{"formula": "otherwise hydrogen-terminated Si(001) 2x1 surface with non-rebonded SB-type steps", "case": "reaction SiH3CH3(g) → SiH3* + CH3* (dissociative adsorption) at two neighbouring atoms of a step's edge (bare Si and bare Si), in-plane supercell area 4.73 nm²", "xc": "transition-state theory on RPBE//r2SCAN+rVV10", "remark": "r2SCAN+rVV10 missed its lab check on barriers; a spin crossing wasn't calculated", "common logarithm of the barrier-crossing frequency per free site, in s⁻¹, from the gas at 1 Torr and 400 °C": -11.7, "common logarithm of the barrier-crossing frequency per free site, in s⁻¹, from the gas at 1 Torr and 600 °C": -8.6, "common logarithm of the barrier-crossing frequency per free site, in s⁻¹, from the gas at 1 Torr and 800 °C": -6.6, "common logarithm of the barrier-crossing frequency per free site, in s⁻¹, from the gas at 1 Torr and 1000 °C": -5.2}
{"formula": "SiO2(101) surface in the α-cristobalite phase with a silanol number of 4.9 OH/nm² (single silanols)", "case": "etch step (*O)3SiF + HCOOH(g) → (*O)2SiF(OCHO) + *OH (HCOOH breaking the Si-O back bond), A_cell = 1.63 nm²", "xc": "transition-state theory on HSE06-D3(BJ)//r2SCAN+rVV10 with a ωB97M-V cluster correction", "remark": "r2SCAN+rVV10 missed its lab check on barriers", "log10 of the elementary-step rate per free surface site in s⁻¹ from the gas at p = 1 Torr and T = 25 °C": -11.7, "log10 of the elementary-step rate per free surface site in s⁻¹ from the gas at p = 1 Torr and T = 250 °C": -6.1, "log10 of the elementary-step rate per free surface site in s⁻¹ from the gas at p = 1 Torr and T = 600 °C": -3.0, "log10 k (k in s⁻¹, reaction from the adsorbed state, 25 °C)": -10.8, "log10 k (k in s⁻¹, reaction from the adsorbed state, 250 °C)": -0.8, "log10 k (k in s⁻¹, reaction from the adsorbed state, 600 °C)": 4.5}